Calculated properties

When NbGaBa2O6 (Fm-3m, #225) is calculated with r²SCAN + SOC, the electronic band gap at the r2SCAN+SOC level is 3.74 eV.

When CmIO5 (C2/c, #15) is calculated with HSE06, the theoretical E_g is 2.85 eV.

When NiGa5 (I4/mcm) is calculated with r2SCAN, the imaginary dielectric function ε_2 (interband only) at 3 eV is 22 and the imaginary dielectric function ε_2 (interband only) at 5 eV is 5.6.

When VTl3Na3Cl8 (R-3m, #166) is calculated with r²SCAN+U+rVV10, the formation energy per atom is -1.59 eV/atom.

When PuLi2At6 (P-31m, #162) is calculated with r²SCAN+rVV10, the energy above hull (E_hull) is 18 meV atom⁻¹, the calculated density is 7.28 g/cm^3 and the spin-orbit-corrected formation energy per atom is -0.922 eV/atom.

We ran r2SCAN on RhFeAs6 (C2/m, #12) and found that its formation energy per atom is -0.29 eV/atom.

We ran r²SCAN+U on NiPbBaF6 (P3, #143) and found that its ab-plane hole mass is 9.4 m_e and its hole effective mass along c is 9.1 m_e.

When Au4PdSc5 (P4/mmm, #123) is calculated with r2SCAN, the real dielectric function ε_1(633 nm) is -3.6 and the absorptive part ε_2 of the complex permittivity for 633 nm light is 5.0.

We ran r2SCAN on Pd8As2P (C2/m, #12) and found that its product of resistivity and electron mean free path along the least favourable axis is 30.3 ×10⁻¹⁶ Ω m².

When InCoLa6 (C2/m, #12) is calculated with r2SCAN, the spectral width of the hyperbolic regime is 0.00 eV and the average interband dielectric loss factor ε″ over the 800–2500 nm band is 50.

We ran r2SCAN on NiHf4Ge4 (C2/m, #12) and found that its imaginary dielectric function ε_2 (interband only) at 0.5 eV is 41, its imaginary dielectric function ε_2 (interband only) at 0.75 eV is 37, its imaginary dielectric function ε_2 (interband only) at 1 eV is 26, its imaginary dielectric function ε_2 (interband only) at 1.25 eV is 23, its imaginary dielectric function ε_2 (interband only) at 1.5 eV is 24 and its imaginary dielectric function ε_2 (interband only) at 2 eV is 19.

When GaSrAtO6 (P-31c, #163) is calculated with r2SCAN, the n(O 2p) per atom summed over filled states is 5.0 and the normalized first moment of the occupied O 2p projected density of states about the VBM is -1.65 eV.

We ran HSE06 on α-CrCdO4 and found that its theoretical direct band gap is 3.54 eV and its theoretical band gap including spin-orbit coupling is 3.54 eV.

When Sr4CuIn3 (Pmm2) is calculated with r2SCAN, the Sr 4d partial density of states at the Fermi level per eV per Sr atom is 0.47, the Cu 3d partial density of states at the Fermi level per eV per Cu atom is 0.072, the In 5s partial density of states at the Fermi level per eV per In atom is 0.021 and the In 5p partial density of states at the Fermi level per eV per In atom is 0.66.

When Rh3CoLa8 (R-3m, #166) is calculated with r2SCAN, the N(E_F) is 0.88 per eV per atom.

When Au3Ni5 (Cmmm, #65) is calculated with r2SCAN, the normalized volume derivative of the magnetic moment, (V/M)(dM/dV) is 1.86 and the B is 183 GPa.

We ran r2SCAN on the 151Eu Mössbauer spectrum of Al9Co2Eu (P6/mmm, #191) and found that its isomer shift at Eu nuclei (EuF3 standard) is -11.4 mm/s, its nuclear quadrupole coupling constant of europium is -5.89 mm/s, its main component V_zz of the EFG tensor at Eu is -4.68 ×10²¹ V/m² and its η_Q(Eu) is 0.00.

When Zn9HfMg2 (R-3m, #166) is calculated with r2SCAN, the imaginary dielectric function ε_2 (interband only) at 3 eV is 25 and the imaginary dielectric function ε_2 (interband only) at 5 eV is 4.8.

When the 119Sn Mössbauer spectrum of TiNiSi-type SnPtLa (Pnma, #62) is calculated with r2SCAN, the Sn isomer shift relative to CaSnO3 or SnO2 is 1.76 mm/s, the Mössbauer quadrupole splitting of tin is -0.67 mm/s, the main component V_zz of the EFG tensor at Sn is 7.96 ×10²¹ V/m² and the η_Q(Sn) is 0.24.

When AlZn2Mg5Ca2 (P4/mbm, #127) is calculated with r2SCAN, the absorption cross section per unit volume of a small sphere in water from 400 to 700 nm is 18 μm²/μm³ and the absorption cross section per unit volume of a small sphere in water from 700 to 1350 nm is 2.2 μm²/μm³.

When SnICl (Pnma) is calculated with r²SCAN+rVV10, the energy separation between the two highest valence bands is 0.00 eV.

When W2Fe3Ba5O15 (C2/m, #12) is calculated with r²SCAN+U, the shortest W–O distance is 1.89 Å, the shortest Fe–O distance is 1.91 Å and the shortest Ba–O distance is 2.79 Å.

We ran r²SCAN+U on trirutile MoCr2O6 and found that its band gap pressure coefficient is -11.7 meV/GPa, its theoretical slope of E_g versus the natural logarithm of volume is 2.64 eV, its theoretical slope of the minimum direct gap vs. ln(V/V_0) is 2.37 eV, its normalized volume derivative of the magnetic moment, (V/M)(dM/dV) is 0.29 and its B is 226 GPa.

When SrTmNpO6 (P-31c) is calculated with r2SCAN, the formation energy per atom is -3.22 eV/atom.

When RuCoLa2 (P21/m, #11) is calculated with r2SCAN, the formation energy per atom is -0.07 eV/atom.

When ZrNiLa2S5 (Cmc21, #36) is calculated with r2SCAN, the mean Bader atomic volume of lanthanum is 20.1 Å³, the mean Bader atomic volume of nickel is 12.5 Å³, the mean Bader atomic volume of zirconium is 13.1 Å³ and the mean Bader atomic volume of sulfur is 24.3 Å³.

When Ti6BaO12 (C2/m, #12) is calculated with r²SCAN+U shifted to the HSE06 gap, the refractive index for 589 nm light polarised parallel to the b-axis is 0.86, the n(589 nm) at 21° from the a axis is 2.24 and the principal index of refraction at λ = 589 nm with vibration direction 22° from c is 2.25.

When CrBiCa2O6 (Cmc21, #36) is calculated with r²SCAN+U, the effective mass of electrons along the crystallographic c axis is 8.4 m_e, the b-axis electron effective mass is 15 m_e and the a-axis electron effective mass is 43 m_e.

We ran r2SCAN on OsPr3O7 (Cmcm, #63) and found that its effective mass of electrons along the crystallographic c axis is 0.56 m_e, its a-axis electron effective mass is 3.7 m_e and its b-axis electron effective mass is 6.5 m_e.

We ran r2SCAN on ZrCaNa2O4 (P2/m, #10) and found that its average volume per atom is 12.9 A^3/atom.

We ran r²SCAN+rVV10 on SnZrF6 (Cmme, #67) and found that its a-axis electron effective mass is 0.95 m_e, its b-axis electron effective mass is 5.9 m_e and its effective mass of electrons along the crystallographic c axis is 48 m_e.

We ran r²SCAN+rVV10 shifted to the HSE06 gap on CaAgSeBr (R-3m) and found that its n_⊥c (λ = 589 nm) is 2.34 and its refractive index along the c axis at 589 nm is 2.37.